Simulation summary

1. Al5 Mn4 Sn1 in P4/nmm: r²SCAN average surface energy γ_avg of the Wulff particle 0.68 J m⁻², relative area of the most exposed facet family in the Wulff construction 68 %, Wulff shape flatness 4.19, elongation of the equilibrium morphology 1, sphericity (Wulff construction) 0.67, ΔEf (5 nm particle) -0.094 eV/atom
2. B6 In2 N2 Sn1 Ti7 in P3m1: r²SCAN average surface energy γ_avg of the Wulff particle 1.13 J m⁻², relative area of the most exposed facet family in the Wulff construction 64 %, Wulff shape flatness 3.68, elongation of the equilibrium morphology 1, sphericity (Wulff construction) 0.70, ΔEf (5 nm particle) -0.913 eV/atom
3. B6 Cs1 Hf12 S24 Sc16 in P2/m: r2SCAN+rVV10 average surface energy γ_avg of the Wulff particle 0.63 J m⁻², relative area of the most exposed facet family in the Wulff construction 71 %, Wulff shape flatness 4.33, elongation of the equilibrium morphology 1.02, sphericity (Wulff construction) 0.63, ΔEf (5 nm particle) -1.682 eV/atom
4. B1 PbSe: r2SCAN+rVV10 average surface energy γ_avg of the Wulff particle 0.42 J m⁻², Wulff shape flatness 1, elongation of the equilibrium morphology 1, sphericity (Wulff construction) 0.92, ΔEf (5 nm particle) -0.570 eV/atom
5. Fe1 Ni3 in Pmmn: r²SCAN average surface energy γ_avg of the Wulff particle 2.38 J m⁻², Wulff shape flatness 1.01, elongation of the equilibrium morphology 1.03, sphericity (Wulff construction) 0.95, ΔEf (5 nm particle) 0.111 eV/atom
6. Ba2 Nb3 O8 S2 Ta4 in I4/mmm: r²SCAN average surface energy γ_avg of the Wulff particle 0.61 J m⁻², relative area of the most exposed facet family in the Wulff construction 70 %, Wulff shape flatness 4.48, elongation of the equilibrium morphology 1, sphericity (Wulff construction) 0.63, ΔEf (5 nm particle) -2.281 eV/atom
7. NaNb12C9S6 in P-31m: r²SCAN average surface energy γ_avg of the Wulff particle 0.66 J m⁻², relative area of the most exposed facet family in the Wulff construction 70 %, Wulff shape flatness 5.01, elongation of the equilibrium morphology 1, sphericity (Wulff construction) 0.61, ΔEf (5 nm particle) -0.791 eV/atom
8. K5 Nb12 O32 in P2/m: r²SCAN average surface energy γ_avg of the Wulff particle 0.39 J m⁻², relative area of the most exposed facet family in the Wulff construction 64 %, Wulff shape flatness 3.14, elongation of the equilibrium morphology 1.2, sphericity (Wulff construction) 0.69, ΔEf (5 nm particle) -2.759 eV/atom
9. double perovskite LiBa2ReO6: r²SCAN average surface energy γ_avg of the Wulff particle 0.67 J m⁻², relative area of the most exposed facet family in the Wulff construction 56 %, Wulff shape flatness 1, elongation of the equilibrium morphology 1, sphericity (Wulff construction) 0.91, ΔEf (5 nm particle) -2.518 eV/atom
10. Be1 Rb2 Se2 Si1 Te2 in C2/c: r2SCAN+rVV10 average surface energy γ_avg of the Wulff particle 0.25 J m⁻², relative area of the most exposed facet family in the Wulff construction 38 %, Wulff shape flatness 1.07, elongation of the equilibrium morphology 2.45, sphericity (Wulff construction) 0.83, ΔEf (5 nm particle) -0.822 eV/atom
11. Ti4IrPt3Ge4 in P-43m: r²SCAN average surface energy γ_avg of the Wulff particle 1.85 J m⁻², relative area of the most exposed facet family in the Wulff construction 57 %, Wulff shape flatness 1, elongation of the equilibrium morphology 1, sphericity (Wulff construction) 0.95, ΔEf (5 nm particle) -0.662 eV/atom
12. TiMo6S14Cl12 in R-3m: r2SCAN+D4 average surface energy γ_avg of the Wulff particle 0.19 J m⁻², relative area of the most exposed facet family in the Wulff construction 50 %, Wulff shape flatness 1.83, elongation of the equilibrium morphology 1, ΔEf (5 nm particle) -0.972 eV/atom
13. ordered Hg0.5Zn0.5GeP2 in I-4: r2SCAN+rVV10 average surface energy γ_avg of the Wulff particle 0.91 J m⁻², relative area of the most exposed facet family in the Wulff construction 29 %, Wulff shape flatness 1, elongation of the equilibrium morphology 1.07, sphericity (Wulff construction) 0.96, ΔEf (5 nm particle) 0.015 eV/atom
14. Ge5 Nb18 S36 Sc1 in P321: r²SCAN average surface energy γ_avg of the Wulff particle 0.21 J m⁻², relative area of the most exposed facet family in the Wulff construction 85 %, Wulff shape flatness 11.35, elongation of the equilibrium morphology 1, sphericity (Wulff construction) 0.41
15. Ge3 Sc1 in Cmcm: r²SCAN average surface energy γ_avg of the Wulff particle 0.99 J m⁻², relative area of the most exposed facet family in the Wulff construction 30 %, Wulff shape flatness 1.04, elongation of the equilibrium morphology 1.07, sphericity (Wulff construction) 0.96, ΔEf (5 nm particle) -0.241 eV/atom
16. Ge2 Nb5 P1 in I4/mcm, face: (0 0 1): r²SCAN average surface energy γ_avg of the Wulff particle 1.93 J m⁻², relative area of the most exposed facet family in the Wulff construction 28 %, Wulff shape flatness 1.14, elongation of the equilibrium morphology 1, sphericity (Wulff construction) 0.96, ΔEf (5 nm particle) -0.394 eV/atom
17. Co1 Cu3 Hf3 Si2 in P-62m, face: (0 0 1): r2SCAN+rVV10 average surface energy γ_avg of the Wulff particle 2.29 J m⁻², Wulff shape flatness 1, elongation of the equilibrium morphology 1.08, sphericity (Wulff construction) 0.96, ΔEf (5 nm particle) -0.211 eV/atom, {0001} Wulff area fraction 4 %
18. TlGaO2 in I-42d, face: (0 0 1): r2SCAN+rVV10 average surface energy γ_avg of the Wulff particle 0.82 J m⁻², relative area of the most exposed facet family in the Wulff construction 82 %, Wulff shape flatness 1, elongation of the equilibrium morphology 1.01, sphericity (Wulff construction) 0.90, ΔEf (5 nm particle) -1.471 eV/atom
19. As4 Ca1 Cs2 In2 Rb2 in Pccm: r2SCAN+rVV10 average surface energy γ_avg of the Wulff particle 0.22 J m⁻², relative area of the most exposed facet family in the Wulff construction 43 %, Wulff shape flatness 1.08, elongation of the equilibrium morphology 2.99, sphericity (Wulff construction) 0.74, ΔEf (5 nm particle) -0.637 eV/atom
20. Bi4 Sb2 Te3 in P-3m1: r2SCAN+D4 average surface energy γ_avg of the Wulff particle 0.31 J m⁻², relative area of the most exposed facet family in the Wulff construction 46 %, Wulff shape flatness 2.32, elongation of the equilibrium morphology 1, sphericity (Wulff construction) 0.79, ΔEf (5 nm particle) -0.050 eV/atom
21. Ge1 Hf4 Sc2 Se12 in C2/m, face: (1 3 2): r²SCAN average surface energy γ_avg of the Wulff particle 0.15 J m⁻², relative area of the most exposed facet family in the Wulff construction 80 %, Wulff shape flatness 6.83, elongation of the equilibrium morphology 1.3, sphericity (Wulff construction) 0.49, ΔEf (5 nm particle) -1.430 eV/atom
22. Te4 V1 W1 in Pmn21: r2SCAN+rVV10 average surface energy γ_avg of the Wulff particle 0.42 J m⁻², relative area of the most exposed facet family in the Wulff construction 54 %, Wulff shape flatness 2.54, elongation of the equilibrium morphology 1.08, sphericity (Wulff construction) 0.79, ΔEf (5 nm particle) -0.135 eV/atom
23. C1 Mg2 Ti2 in P-3m1, face: (0 0 1): r²SCAN average surface energy γ_avg of the Wulff particle 1.36 J m⁻², relative area of the most exposed facet family in the Wulff construction 33 %, Wulff shape flatness 1.51, elongation of the equilibrium morphology 1, sphericity (Wulff construction) 0.88, ΔEf (5 nm particle) -0.258 eV/atom
24. KZr4Ni2P3Te2 in R-3m: r²SCAN average surface energy γ_avg of the Wulff particle 0.80 J m⁻², relative area of the most exposed facet family in the Wulff construction 47 %, Wulff shape flatness 1.94, elongation of the equilibrium morphology 1, sphericity (Wulff construction) 0.84, ΔEf (5 nm particle) -1.137 eV/atom
25. C32 Cs4 Rb2 Te9 in Pmm2: r2SCAN+rVV10 average surface energy γ_avg of the Wulff particle 0.34 J m⁻², relative area of the most exposed facet family in the Wulff construction 84 %, Wulff shape flatness 10.23, elongation of the equilibrium morphology 1.02, sphericity (Wulff construction) 0.44
26. Al4 Ga1 O16 Sc5 Zn1 in P2/m: r²SCAN average surface energy γ_avg of the Wulff particle 0.67 J m⁻², relative area of the most exposed facet family in the Wulff construction 65 %, Wulff shape flatness 3.29, elongation of the equilibrium morphology 1.06, sphericity (Wulff construction) 0.69, ΔEf (5 nm particle) -3.232 eV/atom
27. As2 Cl1 Cu2 Hf4 Na1 Se2 Si4 in I4/mmm: r2SCAN+rVV10 average surface energy γ_avg of the Wulff particle 0.49 J m⁻², relative area of the most exposed facet family in the Wulff construction 75 %, Wulff shape flatness 6.64, elongation of the equilibrium morphology 1, sphericity (Wulff construction) 0.55, ΔEf (5 nm particle) -0.839 eV/atom
28. O2 Ti1 in C2/m: r²SCAN average surface energy γ_avg of the Wulff particle 0.43 J m⁻², relative area of the most exposed facet family in the Wulff construction 56 %, Wulff shape flatness 2.34, elongation of the equilibrium morphology 1.07, sphericity (Wulff construction) 0.75, ΔEf (5 nm particle) -3.214 eV/atom [experiment: O2 Ti1 (rutile, P42/mnm): mean surface energy 2.2 J/m² (anhydrous surface)]
29. In1 S2 Ta1 in P-6m2: r2SCAN+rVV10 (remark: with most of the surface rearranged) average surface energy γ_avg of the Wulff particle 0.82 J m⁻², relative area of the most exposed facet family in the Wulff construction 32 %, Wulff shape flatness 2.14, elongation of the equilibrium morphology 1, sphericity (Wulff construction) 0.88, ΔEf (5 nm particle) -0.881 eV/atom
30. C6 Nb5 in Cmmm: r²SCAN (remark: with most of the surface rearranged) average surface energy γ_avg of the Wulff particle 0.85 J m⁻², relative area of the most exposed facet family in the Wulff construction 59 %, Wulff shape flatness 1.62, elongation of the equilibrium morphology 1.52, sphericity (Wulff construction) 0.81, ΔEf (5 nm particle) -0.108 eV/atom
31. Fe12 Ga6 W7 in R-3m: r²SCAN average surface energy γ_avg of the Wulff particle 1.88 J m⁻², relative area of the most exposed facet family in the Wulff construction 59 %, Wulff shape flatness 1, elongation of the equilibrium morphology 1.27, sphericity (Wulff construction) 0.92, ΔEf (5 nm particle) 0.269 eV/atom
32. O2 Te1 in P212121: r2SCAN+rVV10 average surface energy γ_avg of the Wulff particle 0.56 J m⁻², relative area of the most exposed facet family in the Wulff construction 49 %, Wulff shape flatness 1.35, elongation of the equilibrium morphology 1.04, sphericity (Wulff construction) 0.88, ΔEf (5 nm particle) -1.044 eV/atom